* otherwise H-terminated Si(001)-(2×1), reaction Si3H8(g) → SiH(SiH3)2* + H* (dissociative adsorption) at neighbouring atoms of two dimers in one row (bare Si and bare Si), surface cell area 2.36 nm²: transition-state theory on rev-vdW-DF2//r2SCAN+rVV10 (remark: r2SCAN+rVV10 missed its lab check on barriers; the saddle may be that of another motion) log10 r (r in s⁻¹ per free site), from the gas phase at 1 Torr and 600 °C 4.1, log10 r (r in s⁻¹ per free site), from the gas phase at 1 Torr and 800 °C 3.6, log10 r (r in s⁻¹ per free site), from the gas phase at 1 Torr and 1000 °C 3.2
* hydroxylated α-cristobalite SiO₂(101) (4.9 OH/nm², single silanols), etch step (*O)2SiF2 + SF4(g) → (*O)SiF3 + *OSF3 (SF4 breaking the Si-O back bond; once the site has reacted with 1 HF), 1.63 nm² supercell: transition-state theory on rev-vdW-DF2//r2SCAN+rVV10 (remark: r2SCAN+rVV10 missed its lab check on barriers) log₁₀ of the barrier-crossing rate (s⁻¹ per free site) from the gas phase at 25 °C and 1 Torr -13.7, log₁₀ of the barrier-crossing rate (s⁻¹ per free site) from the gas phase at 250 °C and 1 Torr -8.0, log₁₀ of the barrier-crossing rate (s⁻¹ per free site) from the gas phase at 600 °C and 1 Torr -4.7, log10 of the forward rate constant (s⁻¹) at 25 °C, starting from the adsorbed reactant -9.5, log10 of the forward rate constant (s⁻¹) at 250 °C, starting from the adsorbed reactant -0.7, log10 of the forward rate constant (s⁻¹) at 600 °C, starting from the adsorbed reactant 3.9
* H-terminated Si₀.₅Ge₀.₅(100)-(2×1) surface with one H per dimer atom, etch step (*Si)2GeF2 + HF(g) → (*Si)GeF3 + *SiH (HF breaking the Ge-Si back bond; once the site has reacted with 1 HF), bonded neighbors of one Ge in the initial state: F (1.74 Å), F (1.76 Å), Si (2.39 Å), Si (2.39 Å), lateral cell area 1.22 nm²: transition-state theory on ωB97M-V//r2SCAN+rVV10 (remark: r2SCAN+rVV10 missed its lab check on barriers; one random arrangement of the alloy) log10 r (r in s⁻¹ per free site) from the gas phase at 1 Torr, 25 °C -25.6, log10 r (r in s⁻¹ per free site) from the gas phase at 1 Torr, 250 °C -13.3, log10 r (r in s⁻¹ per free site) from the gas phase at 1 Torr, 600 °C -6.7, base-10 logarithm of the forward rate constant in s⁻¹ at 25 °C, with the adsorbed state as the initial state -22.4, base-10 logarithm of the forward rate constant in s⁻¹ at 250 °C, with the adsorbed state as the initial state -7.4, base-10 logarithm of the forward rate constant in s⁻¹ at 600 °C, with the adsorbed state as the initial state 0.6